{"compound": "monoclinic zirconium(IV) oxide", "space_group": "#14", "system": "lanthanum–vacancy defect pair (La_Zr–V_O), charge +2, spin 1/2, on the O site with 3 Zr at a mean 2.09 Å, about C1 symmetry, nucleus: Zr with 7 O at 2.07 to 2.22 Å, 4.37 Å from the atom with the most spin", "method": "DD-PBE0 on HSE06 geometries", "remark": "the isotropic part is numerically unsure by about 3 MHz; the isotropic part lacks core polarization", "⁹¹Zr Fermi contact term A_iso [MHz]": -4.42}